| crystal | symmetry | functional | result | experimental value |
|---|---|---|---|---|
| N2TaW | P3m1 | PBEsol | cell volume per atom 12.2 Å³ per atom | - |
| TiSiO4 | P2 | LDA | computed band gap 3.62 eV | - |
| sodium hexafluoroantimonate(V) | Fm-3m | PBEsol | computed band gap 5.02 eV | - |
| Sb | Im-3m | PET-OMat-S (machine-learned potential) | polycrystalline longitudinal elastic wave velocity v_l 3.378 km s⁻¹; aggregate shear-wave velocity V_S 1.526 km s⁻¹; Debye temperature from elastic wave velocities 170.2 K | Sb (rhombohedral, R-3m): longitudinal speed of sound = 3140 m/s, or 3.14 km/s (293 K), Debye temperature = 200 K (298 K, calorimetric); Sb (α-As type, R-3m): transverse speed of sound = 1800 m/s, or 1.8 km/s |